Computed values

Compound & Case & Functional & Remark & Result \\
\hline
amorphous phase of In-Ga-Zn-O with 5:1:6 cation stoichiometry & In atom (bonded to 5 O; 3.31 Å from the defect) at an O vacancy (charge +2; the missing O was bonded to 2 In and 2 Zn; nearest metals Zn at 2.1 Å, In at 2.2 Å, In at 2.3 Å, Zn at 2.4 Å and Zn at 3.2 Å) & LAK on r2SCAN geometries & such values missed their lab check, which had only other elements; a learned potential made the glass & ¹¹⁵In nuclear quadrupole coupling constant (C_Q) -99 MHz \\
amorphous In-Zn-O with In:Zn = 2:1 & In atom (bonded to 5 O at 2.07 to 2.22 Å), defect-free, quenched sample 5 & DFT (r2SCAN) & such values missed their lab check, which had only other elements; a learned potential made the glass; the sign means little, as η is near 1 & ¹¹⁵In nuclear quadrupole coupling constant (C_Q) 106 MHz; electric field gradient asymmetry parameter 0.97 \\
amorphous InGaZnO4 of low density (5.24 g/cm³) & In atom (bonded to 4 O; 3.96 Å from the defect) at an O vacancy (charge +2; the missing O was bonded to 1 In, 1 Ga and 1 Zn; nearest metals Zn at 1.8 Å, In at 2.3 Å, Ga at 2.5 Å, Ga at 3.5 Å and In at 4.0 Å) & LAK on r2SCAN geometries & such values missed their lab check, which had only other elements; a learned potential made the glass; includes a lasting rearrangement of the glass & ¹¹⁵In nuclear quadrupole coupling constant (C_Q) -145 MHz \\
amorphous In-Zn-O with In:Zn = 5:1 & In atom (bonded to 6 O; 2.90 Å from the defect) at interstitial H (charge +1; as a hydroxyl; nearest metals In at 2.7 Å, Zn at 2.7 Å, In at 2.8 Å, In at 2.9 Å and In at 3.2 Å) & DFT (r2SCAN) & such values missed their lab check, which had only other elements; a learned potential made the glass; includes a lasting rearrangement of the glass & ¹¹⁵In nuclear quadrupole coupling constant (C_Q) -248 MHz; electric field gradient asymmetry parameter 0.57 \\
amorphous phase of In-Ga-Zn-O with 2:1:3 cation stoichiometry & In atom (bonded to 6 O; 3.53 Å from the defect) at an O vacancy holding one H (charge -1; as H on metal; the missing O was bonded to 2 In, 1 Ga and 1 Zn; nearest metals In at 1.8 Å, In at 2.2 Å, Ga at 2.4 Å, Zn at 2.8 Å and Zn at 3.4 Å) & DFT (r2SCAN) & such values missed their lab check, which had only other elements; a learned potential made the glass; it may ionize in a larger cell; metals trap two of the electrons, and in HSE06 such forms are almost never as stable as charge +1; includes a lasting rearrangement of the glass & ¹¹⁵In nuclear quadrupole coupling constant (C_Q) -275 MHz; electric field gradient asymmetry parameter 0.15 \\
amorphous In-Ga-O with In:Ga = 2:1 & In atom (bonded to 5 O; 2.32 Å from the defect) at an O vacancy (charge +2; the missing O was bonded to 4 In; nearest metals In at 2.3 Å, In at 2.3 Å, In at 2.5 Å, In at 2.7 Å and Ga at 3.8 Å) & LAK on r2SCAN geometries & such values missed their lab check, which had only other elements; a learned potential made the glass & ¹¹⁵In nuclear quadrupole coupling constant (C_Q) -217 MHz \\
amorphous phase of In-Ga-Zn-O with 3:2:1 cation stoichiometry & In atom (bonded to 5 O; 3.55 Å from the defect) at interstitial H (charge +1; as a hydroxyl; nearest metals Ga at 2.5 Å, In at 2.6 Å, In at 2.8 Å, In at 3.1 Å and In at 3.3 Å) & LAK on r2SCAN geometries & such values missed their lab check, which had only other elements; a learned potential made the glass & ¹¹⁵In nuclear quadrupole coupling constant (C_Q) -256 MHz \\
amorphous In-Ga-Zn oxide (In:Ga:Zn = 3:1:1) & In atom (bonded to 6 O at 2.08 to 2.32 Å) (the highest in coupling of 3 such), defect-free, quenched sample 5 & DFT (r2SCAN) & such values missed their lab check, which had only other elements; a learned potential made the glass & ¹¹⁵In nuclear quadrupole coupling constant (C_Q) 152 MHz; electric field gradient asymmetry parameter 0.68 \\
amorphous phase of In-Ga-Zn-O with 2:3:1 cation stoichiometry & In atom (bonded to 6 O; 2.92 Å from the defect) at interstitial H (charge +1; as a hydroxyl; nearest metals In at 2.5 Å, In at 2.6 Å, In at 2.8 Å, In at 2.9 Å and Ga at 3.1 Å) & LAK on r2SCAN geometries & such values missed their lab check, which had only other elements; a learned potential made the glass & ¹¹⁵In nuclear quadrupole coupling constant (C_Q) 139 MHz \\
amorphous phase of In-Ga-Zn-O with 2:1:2 cation stoichiometry & In atom (neighbours O at 2.05, 2.17, 2.17 and 2.28 Å; H at 1.77 Å; nearest metal Zn at 2.99 Å; 1.77 Å from the defect) at an O vacancy with one H 2.2 Å away (charge -1; as H on metal; the missing O was bonded to 3 In and 1 Ga; the metals nearest to the vacant site are Ga at 1.6 Å, In at 2.2 Å, In at 2.5 Å, In at 2.5 Å and Ga at 3.4 Å) & HSE06 on r2SCAN geometries & such values missed their lab check, which had only other elements; a learned potential made the glass; it may ionize in a larger cell; metals trap two of the electrons, and in HSE06 such forms are almost never as stable as charge +1; the sign means little, as η is near 1 & ¹¹⁵In nuclear quadrupole coupling constant (C_Q) -205 MHz; electric field gradient asymmetry parameter 0.98 \\
amorphous phase of In-Ga-Zn-O with 2:1:1 cation stoichiometry & In atom (bonded to 5 O; 3.70 Å from the defect) at an O vacancy (charge +2; the missing O was bonded to 1 In and 2 Ga; nearest metals Ga at 1.7 Å, Ga at 2.2 Å, In at 2.3 Å, Zn at 3.1 Å and In at 3.3 Å) & DFT (r2SCAN) & such values missed their lab check, which had only other elements; a learned potential made the glass; includes a lasting rearrangement of the glass & ¹¹⁵In nuclear quadrupole coupling constant (C_Q) 124 MHz; electric field gradient asymmetry parameter 0.36 \\
amorphous In-Ga-O with In:Ga = 3:1 & In atom (bonded to 5 O; 3.55 Å from the defect) at an O vacancy (charge +2; the missing O was bonded to 4 In; nearest metals In at 2.1 Å, In at 2.2 Å, In at 2.4 Å, In at 2.6 Å and In at 3.5 Å) & HSE06 on r2SCAN geometries & such values missed their lab check, which had only other elements; a learned potential made the glass; the structure isn't a minimum in HSE06 & ¹¹⁵In nuclear quadrupole coupling constant (C_Q) 300 MHz \\
amorphous In-Zn oxide (In:Zn = 1:2) & In atom (bonded to 4 O at 2.01 to 2.08 Å), defect-free, quenched sample 5 & DFT (r2SCAN) & such values missed their lab check, which had only other elements; a learned potential made the glass & ¹¹⁵In nuclear quadrupole coupling constant (C_Q) 158 MHz; electric field gradient asymmetry parameter 0.82 \\
amorphous phase of In-Ga-Zn-O with 1:2:1 cation stoichiometry & In atom (bonded to 6 O; 3.34 Å from the defect) at interstitial H (charge -1; as H on metal; nearest metals Zn at 1.6 Å, Zn at 1.8 Å, Zn at 2.9 Å, In at 3.3 Å and Ga at 3.5 Å) & HSE06 on r2SCAN geometries & such values missed their lab check, which had only other elements; a learned potential made the glass; usually not the lowest form at this charge; includes a lasting rearrangement of the glass & ¹¹⁵In nuclear quadrupole coupling constant (C_Q) -296 MHz \\
amorphous In-Zn-O with In:Zn = 1:1 & In atom (bonded to 6 O; 3.47 Å from the defect) at interstitial H (charge -1; as a hydroxyl; nearest metals In at 2.6 Å, In at 2.7 Å, In at 3.2 Å, In at 3.2 Å and In at 3.4 Å) & HSE06 on r2SCAN geometries & such values missed their lab check, which had only other elements; a learned potential made the glass; it may ionize in a larger cell; metals trap two of the electrons, and in HSE06 such forms are almost never as stable as charge +1 & ¹¹⁵In nuclear quadrupole coupling constant (C_Q) -180 MHz \\
amorphous In-Ga-O with In:Ga = 1:2 & In atom (bonded to 5 O at 2.08 to 2.22 Å), defect-free, quenched sample 4 & DFT (r2SCAN) & such values missed their lab check, which had only other elements; a learned potential made the glass & ¹¹⁵In nuclear quadrupole coupling constant (C_Q) 301 MHz; electric field gradient asymmetry parameter 0.58 \\
amorphous In-Zn-O with In:Zn = 1:3 & In atom (bonded to 4 O and 1 H; to 5 O without the defect; 1.83 Å from the defect) at an O vacancy holding one H (charge +1; as H on metal; the missing O was bonded to 1 In and 3 Zn; nearest metals In at 1.8 Å, Zn at 2.1 Å, Zn at 2.2 Å, Zn at 2.2 Å and In at 3.3 Å) & DFT (r2SCAN) & such values missed their lab check, which had only other elements; a learned potential made the glass & ¹¹⁵In nuclear quadrupole coupling constant (C_Q) 174 MHz; electric field gradient asymmetry parameter 0.55 \\
amorphous In-Ga oxide (In:Ga = 1:1) & In atom (bonded to 6 O at 2.11 to 2.44 Å), defect-free, quenched sample 7 & HSE06 on r2SCAN geometries & such values missed their lab check, which had only other elements; a learned potential made the glass & ¹¹⁵In nuclear quadrupole coupling constant (C_Q) 223 MHz \\
amorphous In2O3 (a-In2O3) & In atom (bonded to 5 O; 3.17 Å from the defect) at interstitial H (charge -1; as a hydroxyl; nearest metals In at 2.5 Å, In at 2.7 Å, In at 2.9 Å, In at 2.9 Å and In at 3.1 Å) & HSE06 on r2SCAN geometries & such values missed their lab check, which had only other elements; a learned potential made the glass; the structure isn't a minimum in HSE06; it may ionize in a larger cell; metals trap two of the electrons, and in HSE06 such forms are almost never as stable as charge +1 & ¹¹⁵In nuclear quadrupole coupling constant (C_Q) -109 MHz \\
amorphous In-Ga-Zn oxide (In:Ga:Zn = 10:1:1) & In atom (bonded to 6 O; 3.70 Å from the defect) at an O vacancy with one H 2.5 Å away (charge -1; as H on metal; the missing O was bonded to 3 In and 1 Ga; the metals nearest to the vacant site are Ga at 1.6 Å, In at 2.1 Å, In at 2.2 Å, In at 2.4 Å and In at 3.6 Å) & DFT (r2SCAN) & such values missed their lab check, which had only other elements; a learned potential made the glass; the structure isn't a minimum in HSE06; metals trap two of the electrons, and in HSE06 such forms are almost never as stable as charge +1 & ¹¹⁵In nuclear quadrupole coupling constant (C_Q) -220 MHz; electric field gradient asymmetry parameter 0.61 \\
amorphous In-Zn-O with In:Zn = 1:5 & In atom (bonded to 4 O; 3.35 Å from the defect) at an O vacancy holding one H (charge +1; as H on metal; the missing O was bonded to 2 In and 1 Zn; nearest metals Zn at 2.0 Å, In at 2.1 Å, In at 2.5 Å, Zn at 2.8 Å and Zn at 3.2 Å) & DFT (r2SCAN) & such values missed their lab check, which had only other elements; a learned potential made the glass & ¹¹⁵In nuclear quadrupole coupling constant (C_Q) 200 MHz; electric field gradient asymmetry parameter 0.51 \\